First-principles data

vdW-DF2 predicts that Pd13Si2 [P-1] has a density of states within about 0.4 eV of the Fermi level of 0.832 states/eV per atom. PBEsol+D3(BJ) gives a neutral Cd vacancy defect (site 1 of 2) in ordered Mg0.4Cd0.6S [Imm2] (30-atom cell) (remark: doubtful: the moment doesn't fit the electron count, so bands are partly filled on this k-mesh) a net spin moment of the cell of 1.593 μB and a largest spin moment on one atom of 0.189 μB. HSE predicts that Pd incorporated on the Ni sublattice (site 2 of 3) in Ni5Co [Cmmm] (1 in 30) (remark: doubtful: the cells may be in different spin or electronic states, so their differences needn't come from the stated change) has a density of states within about 0.4 eV of the Fermi level of 0.335 states/eV per atom, a spin polarisation near the Fermi level of -41.22 %, a net spin moment of the cell of 34.9 μB and a largest spin moment on one atom of 2.177 μB. r²SCAN+SOC gives Mg4NiZn [Fmmm] a density of states within about 0.4 eV of the Fermi level of 0.389 states/eV per atom. GGA-PBEsol predicts that Sn incorporated on the Ni sublattice in Ni2MgO4 [Cmcm] (1 in 12) (remark: doubtful) has a substitution energy of -1.9 eV. HSE gives a (110)-oriented surface of WSc [P4/nmm] (9.1 Å film) a calculated band gap of 0.0 eV. rVV10 predicts that VSb3Se8 [R-3m] has an elastic constant C13 of 17.67 GPa, an elastic constant C33 of 37.01 GPa, an elastic constant C44 of 8.35 GPa, a largest spin moment on one atom of 1.132 μB and a Poisson's ratio (Hill average) of 0.300. HSE predicts that Mg incorporated on the Zn sublattice in zinc metasilicate [Pnc2] (1 in 8) has a calculated widest gap near the Fermi level of 4.915 eV and a calculated gap between filled and empty levels of 4.915 eV. HSE12 predicts that the (11-20) surface of EuAl2Ge2 [P-3m1] (4.2 Å film) (remark: doubtful) has an electron affinity of 3.5 eV. PET-OMat-S+D3(BJ) (machine-learned potential) predicts that a (100)-oriented surface of tetragonal hafnium(IV) oxide (7.1 Å film) (remark: doubtful: the cells may differ in a second way, such as a distortion that only some of them made, so their differences needn't come from the stated change) has a surface energy of 1.4 J/m2. r²SCAN gives the (100) surface of Pb3Sn2SSe4 [I4/mmm] (8.5 Å film) a mean distance to the nearest neighbour of 2.796 Å, a distance between the film's outermost nuclei of 7.480 Å and a shortest distance between two atoms of 2.737 Å. r²SCAN gives Si incorporated on the Sb sublattice in BiNa2SbTe4 [P2/m] (1 in 4) a net spin moment of the cell of 1 μB and a largest spin moment on one atom of 0.202 μB. HSEsol gives AlPt4La2Ge3 [P-4m2] a density of states within about 0.4 eV of the Fermi level of 0.436 states/eV per atom. r²SCAN gives a neutral Ge vacancy (site 11 of 12) in SnGe12Si3 [P3m1] (64-atom cell, from the pure elements) (remark: doubtful) a defect formation energy of 2.6 eV. PET-OMat-S (machine-learned potential) gives a neutral Ti vacancy defect in InVTiC [P-3m1] (32-atom cell, from the pure elements) a defect formation energy of 4.6 eV. r²SCAN+rVV10 gives Co substituting for Ni in Li2NiO6I [R3] (1 in 4) (remark: doubtful: it includes the strain energy of another functional's geometry) a substitution energy of -1.0 eV. r²SCAN gives Ni incorporated on the Cu sublattice (site 9 of 10) in Cu19Ag [P-1] (1 in 38) a density of states within about 0.4 eV of the Fermi level of 0.300 states/eV per atom. optB88-vdW gives a (101)-oriented surface of Cu2Pt3Mo [P4/mmm] (10.7 Å film) (remark: doubtful: it includes the strain energy of another functional's geometry) a surface energy of 2.3 J/m2. GGA-PBEsol gives FeLiCl4 [I-4] a largest spin moment on one atom of 3.672 μB. r²SCAN+D3(BJ)-ATM predicts that LaPd6In [P4/mmm] has a calculated gap between filled and empty levels of 0.000 eV. HSE gives a (001) film of Ir2NiGe4 (about 11 Å thick (on the ordered crystal's own axes), with Co for the outermost Ir) a calculated band gap of 0.0 eV. r²SCAN predicts that As incorporated on the Sn sublattice in Sn2FeNb6 [P31m] (1 in 6) has a lattice constant a of 7.385 Å, a lattice constant c of 3.412 Å, a mean distance from the doped site to its 9 nearest neighbours of 2.741 Å and a change in volume per atom of -1.576 %. SG4 gives ScNa2SbSe4 [P2/m] a bulk modulus of 43 GPa. r²SCAN predicts that a (100)-oriented surface of ZnAu2MgBa [I-4m2] (6.5 Å film) has a calculated band gap of 0.0 eV.